First-principles data

cubic Al4Cu3SmO12 (Im-3) by r2SCAN+U (remark: 4f levels left out) -> calculated energy gap 1.6 eV
orthorhombic W2TaB (Cmcm), (111) slab by r2SCAN -> WF 4.8 eV
tetragonal Ta3HfSiB3O16 (P-4m2) by MPB, on r2SCAN with the gap of HSE06 -> shortest anomalous-dispersion wavelength λ_min of a waveguide 532 nm
tetragonal AlGa3Cu4Se8 (P-4) by r2SCAN -> K0 70 GPa
cubic NbTa (Pm-3m) by r2SCAN -> theoretical density 12.62 g cm⁻³, energy above the convex hull of competing phases 13 meV/atom, E_coh 7.14 eV per atom, D(EF) 1.35 per eV per atom
rhombohedral Mg3PN (R-3) by HSE06+D3 -> calculated energy gap 1.8 eV
Zn3Se2S (Cc) by HSE06 -> calculated energy gap 2.7 eV
monoclinic BeCuF4 (P2_1/c) by r2SCAN+U+rVV10 -> wavenumber of the softest optical phonon 49 1/cm
CsSnSb (P3m1) by r2SCAN -> shear modulus 12 GPa, Young's modulus E 31 GPa
orthorhombic IrReSi3 (Pbcn), temperature: 300 by r2SCAN -> c-axis phonon thermal conductivity κph at T = 300 K (Boltzmann transport equation, r²SCAN meta-GGA) 4.88 W m-1 K-1
scheelite-type rubidium pertechnetate, temperature: 900, bands: hse06, carriers: electrons, doping: 19 by strained cells' stresses (r2SCAN) -> longitudinal modulus used as AMSET input 35 GPa
hexagonal barium zirconium silicate (P-6c2), temperature: 300 by r2SCAN -> maximum directional lattice thermal conductivity at 300 K from the Boltzmann transport equation with r2SCAN 3.41 W m-1 K-1, direction-averaged phonon thermal conductivity of the isotopically pure crystal at 300 K from the Boltzmann transport equation with r2SCAN 2.64 W m-1 K-1, four-phonon scattering rate of heat-carrying phonons normalized to their total rate at 300 K (Boltzmann equation, r2SCAN functional) 9.0 %, κ-weighted median phonon MFP (r2SCAN, BTE, 300 K) 21.7 nm, a-axis lattice thermal conductivity at 300 K (r2SCAN, phonon BTE) 2.19 W m-1 K-1, phonon thermal conductivity along b at 300 K from r²SCAN Boltzmann transport calculations 2.19 W m-1 K-1
tetragonal Be2FeSi3 (I4cm), (110) slab, no spin by r2SCAN -> E_vac − E_VBM 4.5 eV
orthorhombic Pd3CuO4 (Fmmm) by r2SCAN+U -> formation enthalpy -0.7 eV per atom
TcAlGe (P4/mmm), temperature: 300 by Boltzmann equation in PET-MAD, on a structure that the potential relaxed and DFT didn't -> off-diagonal fraction κOD/κL at 300 K (phonon Boltzmann transport, MLFF) 0.89 %, fraction of the scattering of heat-carrying phonons arising from four-phonon (4ph) processes at 300 K in a Boltzmann transport calculation with a machine learning interatomic potential (MLIP) 11.1 %, phonon mean-free-path at a normalised accumulated thermal conductivity of 0.5 at 300 K (Peierls–Boltzmann equation, ML interatomic potential) 27.0 nm, aa component of the lattice thermal conductivity tensor at 300 K (phonon Boltzmann equation, ML interatomic potential) 12.36 W m-1 K-1, lattice thermal conductivity κb at 300 K from BTE calculations with an ML potential 12.36 W m-1 K-1, κL,c(300 K) from MLIP + phonon BTE 11.13 W m-1 K-1
orthorhombic Y3NaSe4 (Cmmm) by r2SCAN -> formation enthalpy -2.0 eV per atom
tetragonal WTi4SiB2 (I4/mcm) by r2SCAN -> K0 183 GPa
trigonal Mg3Ca3LiNa2Sb2PTe3 (P31m) by r2SCAN -> formation enthalpy -1.1 eV per atom
trigonal RuFe2Te6 (P-31m) by PBEsol -> mean atomic volume 21 Å³/atom
orthorhombic AlInZnS4 (Imma) by r2SCAN+rVV10 -> formation enthalpy -1.0 eV per atom
tetragonal BeMgS2 (I-42d) by r2SCAN -> maximum directional lattice thermal conductivity at 300 K from the Boltzmann transport equation with r2SCAN 25.51 W m-1 K-1, lattice thermal conductivity enhancement on isotopic purification at 300 K (r2SCAN) 3.6 %
triclinic Nb4TaNi4Sb3O24 (P1), gap: HSE06, wavelength: 193, period: 100, width: 30, height: 150 by r2SCAN+U with the gap of HSE06, with independent particles -> n_film(193 nm) 2.26, Im(ñ) of the film at 193 nm 1.15
rhombohedral Ge4Te3S (R-3m) by HSE06 -> calculated direct gap Eg^dir 0.66 eV
trigonal TaTiLaO6 (P312) by r2SCAN -> K0 150 GPa